* (110) Al3 Ni4 Zn1 surface in P4/mmm, 4.0 Å thick film: PBEsol (remark: doubtful) density of states within about 0.2 eV of the Fermi level 0.646 states/eV per atom
* Cr2GaC in R3m, (11-20) surface, 4.2 Å film: r2SCAN density of states within about 0.2 eV of the Fermi level 0.483 states/eV per atom, spin polarisation near the Fermi level 36.46 %, largest spin moment on one atom 2.526 μB
* Au6Ag2In in C2/m, (100) surface, 8.7 Å film: HSE06 density of states within about 0.2 eV of the Fermi level 0.247 states/eV per atom
* (001) Fe3 Pd1 Pt2 surface in P2/m, 13.0 Å thick film: r2SCAN density of states within about 0.2 eV of the Fermi level 0.662 states/eV per atom, spin polarisation near the Fermi level -57.44 %, largest spin moment on one atom 3.277 μB
* Ti2W in P21/m, (010) surface, 6.7 Å film: r2SCAN density of states within about 0.2 eV of the Fermi level 1.355 states/eV per atom
* BaRu2Ge2 in Fddd, (010) surface, 13.1 Å film: r2SCAN+SOC density of states within about 0.2 eV of the Fermi level 0.569 states/eV per atom
* (010) Ag5 Cu4 surface in Fmm2, 11.8 Å thick film: PBEsol density of states within about 0.2 eV of the Fermi level 0.332 states/eV per atom
* Ta2Nb2CN in P3m1, (11-20) surface, 4.7 Å film: PBEsol (remark: doubtful) density of states within about 0.2 eV of the Fermi level 0.764 states/eV per atom
* (110) In2 Sb1 Se1 surface in P4/mmm, 8.9 Å thick film: LDA (remark: doubtful) density of states within about 0.2 eV of the Fermi level 0.270 states/eV per atom
* (100) In3 Mg2 Pd2 surface in C2/m, 9.1 Å thick film: optB88-vdW density of states within about 0.2 eV of the Fermi level 0.415 states/eV per atom
* (0001) Al3 Cr1 surface in P6$_{3}$/mmc, 4.5 Å thick film: LDA density of states within about 0.2 eV of the Fermi level 0.480 states/eV per atom, largest spin moment on one atom 0.000 μB
* (001) Ir6 Ti5 Zn1 surface in Immm, 18.5 Å thick film: r2SCAN density of states within about 0.2 eV of the Fermi level 0.727 states/eV per atom